Simulation summary

formula	space group	case	theory	remark	result
CuGaS2	Pmn21, #31	(100) face, film thickness 7.5 Å	PW91	-	CBM depth below vacuum 4.04 eV
MgZnO2	Pmc21	(010) surface, 11.2 Å film	LDA	-	IP 5.50 eV
ordered W0.5Mo0.5O3	Pm, #6	nanosheet, 1 monolayer	r2SCAN+rVV10	doubtful	IP 9.11 eV
Co3Cu	I4/mmm, #139	-	PBEsol	-	magnetic moment per atom 1.23 μ_B/atom